First-principles data

## BiFePd6 in P4/mmm
r2SCAN results
density of electronic states at εF: 0.39 per eV per atom

## CaMgNi4 in F-43m
r2SCAN results
density of electronic states at εF: 0.71 per eV per atom

## Co2Sn3Zr3 in Cmcm
r2SCAN results
density of electronic states at εF: 0.77 per eV per atom

## CoLa4N in C2/m
r2SCAN+rVV10 results
density of electronic states at εF: 0.73 per eV per atom

## Nb3RuV8 in R3m
r2SCAN results
density of electronic states at εF: 0.56 per eV per atom

## Ge3Hf3Ti2 in P63/mcm
r2SCAN results
density of electronic states at εF: 0.43 per eV per atom

## Sr3Zn4Ge4 in Immm
r2SCAN results
density of electronic states at εF: 0.19 per eV per atom

## ScPdPt2 in P4/mmm
r2SCAN results
density of electronic states at εF: 0.77 per eV per atom

## FeNiPt6 in P4/mmm
r2SCAN results
density of electronic states at εF: 0.92 per eV per atom

## LaIrIn in Pnma
r2SCAN results
density of electronic states at εF: 0.59 per eV per atom

## Co8PtRh2 in C2/m
r2SCAN results
density of electronic states at εF: 0.77 per eV per atom

## F6K3Zn in P21/c
r2SCAN results
density of electronic states at εF: 0.69 per eV per atom

## MoFe4Rh in F-43m
r2SCAN results
density of electronic states at εF: 0.79 per eV per atom

## Y5Ga2 in C2/c
r2SCAN results
density of electronic states at εF: 0.44 per eV per atom

## AgLa2P3Pt4 in P-4m2
r2SCAN results
density of electronic states at εF: 0.50 per eV per atom

## RhNb5Te12 in C2/m
r2SCAN+rVV10 results
density of electronic states at εF: 0.44 per eV per atom